Task: estimate the PBE+D3(BJ) result for a 2D sheet of S<sub>2</sub>Ti in P-3m1 (number of layers: 4).
Answer: work function 5.83 eV